LAK on r2SCAN geometries gives an O atom (bonded to 4 In at 2.11 to 2.27 Å) (the higher in coupling of 2 such) in amorphous indium zinc oxide with an atomic In:Zn ratio of 1:1 (non-defective cell, melt-quench realization 6) (remark: such values missed their lab check; a learned potential made the glass) a quadrupole coupling C_Q of ¹⁷O of 1.84 MHz.
r²SCAN predicts that the vacancy–Zn complex (V_O–Zn_Ga) in beta-gallium sesquioxide in C2/m (ground-state configuration in each charge state) (remark: not checked against measurements) has a relaxation volume (charge +1, Fermi level at the valence band top) of 3.8 Å³, a relaxation volume (charge +1, Fermi level at the conduction band bottom) of 11.0 Å³, a slope of the formation energy with tensile biaxial strain in the (001) plane (charge +1, Fermi level at the valence band top) of -51 meV/% and a slope of the formation energy with tensile strain under uniaxial stress along [100] (charge +1, Fermi level at the valence band top) of 28 meV/%.
PBEsol on HSE06 geometries gives Sc on the Sn site in cassiterite (tin(IV) oxide) (charge +1, spin 1, about C2v symmetry, nucleus: Sn with 6 O at 2.04 to 2.07 Å, 4.73 Å from the atom with the most spin, mean of 2 alike) (remark: not a gapped ground state in this method; the isotropic part lacks core polarization) an isotropic ¹¹⁹Sn hyperfine coupling a of 14.7 MHz and an axial ¹¹⁹Sn hyperfine coupling b (A∥ = a + 2b) of 0.15 MHz.
r2SCAN+rVV10 gives the reaction Hf-O + HCl → Hf-Cl + H-O of one molecule with one Hf-O bond in amorphous HfAl2O5 (at one 2.07 Å bond picked as typical, with the attacked Hf bonded to 7 O, and the leaving O to 1 Al and 2 Hf at angles of 109° and 114° to the bond) (remark: this method missed its lab check on reaction energies; a learned potential made the glass; other bonds change too; the search is unsure in glasses with a metal; the molecule falls apart with no barrier; the attacked bond doesn't fully break) a free energy of reaction (each gas at 1 bar, 25 °C) of 2.38 eV, a free energy of reaction (each gas at 1 bar, 400 °C) of 3.00 eV and a free energy of reaction (each gas at 1 bar, 900 °C) of 3.79 eV.
HSE06 predicts that Al on Ga's site next to Mn on Ga's site in wurtzite GaN in P63mc (charge -1, spin 5/2, about C1 symmetry, nucleus: Mn with 4 N at 2.07 to 2.08 Å, part of the defect and with the most spin) has a net spin on the atom (in its Voronoi cell) of 4.567 electrons, a net s spin on the atom (in its PAW sphere) of 0.028 electrons, a net p spin on the atom (in its PAW sphere) of 0.071 electrons and a net d spin on the atom (in its PAW sphere) of 4.303 electrons.
r2SCAN+rVV10 gives the band of the C-O stretch of O bonded to C and Ir (mixed with the C-C stretch of CH bonded to two C; the higher in wavenumber of 2 such; 2 modes per cell) at the reacting site after the step Si-H* + Ir(acac)3 → Si-Ir(acac)2* + Hacac on Si(100)-(2×1):H with one H bonded to each Si of every dimer (A_cell = 1.2 nm²) (remark: the product may have lower forms) a harmonic wavenumber of the band's lowest mode of 1551 cm-1 and a harmonic wavenumber of the band's highest mode of 1568 cm-1.
PBEsol gives one Co adatom at the triangular-microfaceted B step of the Pd(111) surface (remark: the same calculation in r2SCAN+rVV10 missed its lab check on barriers; the adatom is metastable, as it's lower once it enters or rearranges the surface) a hopping barrier on the upper terrace of 0.165 eV, a hopping barrier along the step's foot of 0.305 eV, a barrier for descending the step by a hop, from its upper edge of 0.712 eV, a Ehrlich-Schwoebel barrier by a hop (descent saddle less terrace saddle) of 0.563 eV, a barrier for descending the step by exchange, from its upper edge of 0.121 eV and a Ehrlich-Schwoebel barrier by exchange (descent saddle less terrace saddle) of -0.028 eV.
TASK on r2SCAN geometries gives the F-43m AlP host with carbon incorporated at 1.56% of the phosphorus lattice positions (3.8×10²⁰ cm⁻³) (periodic charge-neutral doping, pristine r2SCAN lattice constants, SOC not included) (remark: the same calculation in HSE06 missed its lab check) an optical effective mass of the holes of 0.631 m_e and a unscreened plasma energy of 0.911 eV.
HSE06-D3(BJ)//r2SCAN+rVV10 gives the etch step *In + *OH + HF(g) → *In-F + H2O(g) (HF turning OH into H2O) on hydroxylated bixbyite In2O3(111) (3.4 bridging OH nm⁻²) (1.78 nm² slab model) a calculated gap of the thin slab with its surface states (before the step) of 2.70 eV, a highest occupied level of the slab (before the step, relative to vacuum) of -6.47 eV, a lowest unoccupied level of the slab (before the step, relative to vacuum) of -3.77 eV, a calculated gap of the thin slab with its surface states (after the step, with any gaseous product gone) of 2.70 eV, a highest occupied level of the slab (after the step, with any gaseous product gone, relative to vacuum) of -6.70 eV and a lowest unoccupied level of the slab (after the step, with any gaseous product gone, relative to vacuum) of -4.00 eV.
r²SCAN predicts that Bi on the Al site in Al7BN8 in Cm (alloy with ordered site occupancy, 4b crystallographic site with 4 adjacent nitrogen atoms, 1.88 Å away on average) has a unpaired electrons (charge +2) of 0.0, a unpaired electrons (charge +1) of 1, a unpaired electrons (charge 0) of 0.0, a unpaired electrons (charge -1) of 1, a unpaired electrons (charge -2) of 0.0 and a local moment on the Bi atom (charge +1, in its PAW sphere) of 0.09 μB.
rev-vdW-DF2 gives subsurface F interstitial at the Al-terminated Al3Ti(110) surface (F coverage 5.7 atoms/nm² (4 per cell), most weakly bound atom at its most stable site 2.15–5 Å below the surface, the rest staying adsorbed) a largest displacement of a host atom (in the cell, from all its F atoms together) of 1.35 Å and a strain energy of the host lattice (in the cell, from all its F atoms together) of 2.05 eV.
HSE06 gives Sb on the Hf site in zircon-type hafnium(IV) silicate (charge 0, spin 1/2, about D2d symmetry, nucleus: Hf with 8 O at 2.11 to 2.27 Å, 3.63 Å from the atom with the most spin, mean of 4 alike) (remark: this charge is never the stable one) a net spin on the atom (in its Voronoi cell) of -0.001 electrons and a net d spin on the atom (in its PAW sphere) of -0.002 electrons.
optB86b-vdW on r2SCAN geometries gives Pt on the C site in hafnium(IV) carbide in Fm-3m (Δμ_i ≤ 0 and vacancy E_f ≥ 0 as the only bounds on the rich limits, no limits from other compounds) (remark: not checked against measurements) a solution energy (Hf-rich, Pt from bulk Pt) of 2.55 eV and a solution energy (C-rich, Pt from bulk Pt) of 3.97 eV.
r2SCAN on HSE06 geometries gives S on P's site next to a vacancy of Ga in zinc-blende GaP in F-43m (charge -1, spin 1/2, about Cs symmetry, nucleus: P with 4 Ga at 2.36 to 2.38 Å, 3.97 Å from the atom with the most spin, mean of 2 alike) a net spin on the atom (in its Voronoi cell) of 0.022 electrons.
HSE06 ΔSCF on r2SCAN geometries predicts that a Ga atom (with a share of the trapped electrons; neighbours O at 1.89, 1.94 and 1.96 Å; nearest metal Ga at 2.55 Å; 1.41 Å from the defect) at an O vacancy (charge 0; the missing O was bonded to 3 Ga; nearest metals Ga at 1.4 Å, Ga at 1.7 Å, Ga at 2.8 Å, Ga at 3.1 Å and Ga at 3.3 Å) in amorphous In-Ga oxide (In:Ga = 1:5) (remark: not checked against measurements; a learned potential made the glass; includes a lasting rearrangement of the glass) has a core-level Ga 2p binding-energy shift (relative to its element's mean in the defect-free film) of -0.97 eV.
optB88-vdW//rev-vdW-DF2 predicts that the reaction CH3C(N)NC* → CH2C(N)NC* + H* on Al/Ru-terminated RuAl(110) (remark: not checked against measurements) has a reaction energy (each species adsorbed separately) of 0.24 eV.
r²SCAN predicts that Sc migration by the vacancy mechanism in TiC in Fm-3m (on Ti's site, paired with a vacancy of Ti) (remark: not checked against measurements; an upper bound; a lower path may be missing; activation energies built on it missed their lab check) has a migration barrier (in all three dimensions) of 6.13 eV and a top of the highest hop in which the guest moves (above the lowest guest-vacancy pair) of 3.86 eV.
HSE06 predicts that Ge on Al's site next to Hf on Al's site in wurtzite AlN in P63mc (in its lowest form at each charge) (remark: not checked against measurements) has a transition level above valence band (-1/-2) of 5.33 eV, a pressure coefficient of the transition level's height above the valence band (-1/-2) of 14 meV/GPa and a pressure coefficient of the transition level's depth below the conduction band (-1/-2) of 30 meV/GPa.
r2SCAN+rVV10 gives a wurtzite ZnO(0001) capacitor with shorted RhAl(110) electrodes (CsCl-structure RhAl strained onto a film of 8 cation planes, atomically abrupt contacts, single-domain state, plane numbering follows the polarization direction) (remark: not checked against measurements; the electrode is strained by up to 6.0%) an out-of-plane polar cation-anion offset in cation plane 1 of 0.66 Å, an out-of-plane polar cation-anion offset in cation plane 2 of 0.66 Å, an out-of-plane polar cation-anion offset in cation plane 3 of 0.65 Å, an out-of-plane polar cation-anion offset in cation plane 4 of 0.64 Å, an out-of-plane polar cation-anion offset in cation plane 5 of 0.64 Å and an out-of-plane polar cation-anion offset in cation plane 6 of 0.64 Å.
HSE06 gives substitutional hafnium (Hf_Zn) near the interface in an amorphous HfO2-on-InGaZn4O7 stack, both layers amorphous (at a depth of 4.1 Å in amorphous InGaZn4O7 from interface 1, 4-fold coordinated by O) (remark: one site in one model) a net spin moment (charge state +2) of 0.00 μB, a length of the Hf atom's shortest bond, to O (charge state +2) of 2.010 Å and an intrinsic atomic orbital (IAO) charge of the Hf atom (charge state +2) of 1.49 e.
r²SCAN predicts that an O atom (bonded to 2 Ga and 2 Zn; 3.35 Å from the defect) at interstitial H (charge +1; as a hydroxyl; nearest metals Ga at 2.3 Å, Ga at 2.5 Å, Ga at 2.5 Å, Ga at 2.7 Å and Zn at 2.8 Å) in amorphous gallium zinc oxide with an atomic Ga:Zn ratio of 2:1 (remark: not checked against measurements; a learned potential made the glass; includes a lasting rearrangement of the glass; without the cell's charged background, about 0.2 eV higher per unit of positive charge; with the core hole its sign may differ) has an initial-state O 1s binding-energy shift (relative to its element's mean in the defect-free film) of 0.64 eV and an initial-state O 1s binding-energy shift (relative to the same atom without the defect) of 0.01 eV.
harmonic transition-state theory on RPBE//rev-vdW-DF2 gives WOF4* → WOF3* + F* on Si-terminated tetragonal WSi2(112) with 14.5 F/nm² preadsorbed (lateral cell area: 1.24 nm²) (remark: the surface itself rearranges; the layer has a lower arrangement that the search missed; the layer rearranges into a higher form than its reference, and a lower one may exist; may include a further rebuilding of the surface; may be too fast, as any rise to the separated fragments isn't counted; the reactant is unbound in this method, so this means little) a log10 of the forward rate constant in s⁻¹ (200 °C) of -16.8, a log10 of the forward rate constant in s⁻¹ (300 °C) of -11.8 and a log10 of the forward rate constant in s⁻¹ (400 °C) of -8.3.
r2SCAN with semicore states gives the 18 Zn atoms in amorphous In-Ga-Zn oxide (In:Ga:Zn = 1:2:1) (defect-free, quenched sample 5) (remark: such values missed their lab check; a learned potential made the glass) a mean size of the quadrupole coupling C_Q of ⁶⁷Zn (over all) of 18.4 MHz, a mean size of the quadrupole coupling C_Q of ⁶⁷Zn (over the 13 bonded to 4 O) of 19.3 MHz and a mean size of the quadrupole coupling C_Q of ⁶⁷Zn (over the 5 bonded to 5 O) of 16.1 MHz.
detailed balance with unit sticking on rev-vdW-DF2 predicts that the SiH2(CH3)2 adsorbate on W(110) (remark: this method missed its lab check on binding energies) has a log10 of the desorption rate constant in s⁻¹ (200 °C) of -7.5, a log10 of the desorption rate constant in s⁻¹ (300 °C) of -3.3 and a log10 of the desorption rate constant in s⁻¹ (400 °C) of -0.3.
harmonic transition-state theory on optB88-vdW//rev-vdW-DF2 predicts that the reaction Cu(P(CH3)3)(Cp)* → Cu(cyclo[CCHCHCHCH])(P(CH3)3)* + H* on Al-terminated θ-CuAl2(001) precovered with 2.7 CH3CH(CH2)CH3 per nm² (lateral cell area: 1.83 nm²) (remark: the same calculation in rev-vdW-DF2 missed its lab check on clean surfaces' barriers; the surface itself rearranges; a bond is so stretched that an adsorbate may be little more than its pieces; the layer rearranges into a higher form than its reference, and a lower one may exist; the barrier may be far too high, as the path may not begin at the reactant's lowest pose; the search may have missed a lower arrangement of the layer; may be too fast, as any rise to the separated fragments isn't counted) has a log10 of the forward rate constant in s⁻¹ (200 °C) of 6.5, a log10 of the forward rate constant in s⁻¹ (300 °C) of 8.0 and a log10 of the forward rate constant in s⁻¹ (400 °C) of 9.0.
r²SCAN gives the Li–C complex (Li_i–C_O) in α-quartz silicon(IV) oxide in P3221 (spin state with total moment 1 μB for defect charge +2 and 2 μB for defect charge +1, metastable form of the defect at charge +1) (remark: one charge is never the lowest (negative U); the pair isn't bound at some charges; one vibration describes it poorly; such barriers missed their lab check, and real ones can be far lower) a classical capture barrier from the configuration-coordinate curves (hole capture at charge +1) of 0.55 eV.
HSE06 predicts that the F–Li complex (F_i–Li_Zn) in indium gallium zinc oxide in P2/m (Ga and Zn ordered in rows, charge +1, spin 3/2, about C1 symmetry, nucleus: In with 6 O at 2.15 to 2.25 Å, 5.08 Å from the atom with the most spin) (remark: the isotropic part lacks core polarization) has a principal ¹¹⁵In hyperfine value (smallest in size) of -4.07 MHz, a principal ¹¹⁵In hyperfine value (middle in size) of -4.29 MHz and a principal ¹¹⁵In hyperfine value (largest in size) of -4.38 MHz.
rev-vdW-DF2 gives an ordered monolayer of the phosphonic acid C18H39O3P (R-PO(OH)2 → RPO3H* + ½ H2, R = octadecyl) on bare WC(0001), ending in W (molecular coverage 4.55 nm⁻², 1 per periodic cell) (remark: this kind of calculation missed its lab check; such tilts were far too large) a tilt of the tails from the surface normal of 38 degrees.
RPBE gives a Si dangling bond (backed by two Si and one Ge, a model of the Pb1 centre) near the interface of SiO2 on Si0.5Ge0.5(001) strained to Si (1.0 Å into the Si0.5Ge0.5 from interface 1, total charge 0, reaction: Si-H → H in one of that atom's back bonds) (remark: one path at one site in one model; the end is hardly a minimum; the same calculation in HSE06 missed its lab check) a reverse barrier of 0.01 eV and a reaction energy (final less initial state) of 1.76 eV.
r2SCAN+rVV10 gives Pca2₁ Hf0.5Zr0.5O2 with 6.25% Er on cation sites, compensated by vacancies on 1.56% of O sites (biaxially strained (-2%) (111) film, single Hf15Zr15Er2O63 SQS, coherent polarization reversal through the tetragonal structure) a mean travel of the anions relative to the cations of 0.558 Å and an effective charge of an anion over its travel of -1.97 e.
r2SCAN ΔSCF predicts that an O atom (neighbours Ga at 1.82 Å (which has 4 O), Ga at 1.84 Å (5 O), In at 2.14 Å (6 O)) in amorphous indium gallium oxide with an atomic In:Ga ratio of 3:1 (non-defective cell, melt-quench realization 7) (remark: not checked against measurements; a learned potential made the glass) has a core-level O 1s binding-energy shift (relative to its element's mean in the defect-free film) of 0.02 eV.
HSE06 predicts that Au on the Hf site in ordered Hf0.5Zr0.5O2 in Pc (polar orthorhombic phase, Hf and Zr in alternate (001) planes, charge 0, spin 1/2, about C1 symmetry, nucleus: Zr with 7 O at 2.02 to 2.26 Å, 2.13 Å from the atom with the most spin) (remark: hardly checked against measurements for such a metal; the isotropic part lacks core polarization) has an axial ⁹¹Zr hyperfine coupling b (A∥ = a + 2b) of 0.22 MHz.